Computed values

Crystal & Symmetry & Functional & Result \\
\hline
tetragonal Ni$_2$CoGa & I4/mmm, tetragonal & r²SCAN & largest atomic moment 1.70 μB; magnetisation 0.58 T; size of the spin polarisation at Fermi level 17 % \\
tetragonal CuCd$_2$GaTe$_4$ & I$\bar{4}$2m, tetragonal & r2SCAN+rVV10 & volume 30.6 Å³ per atom \\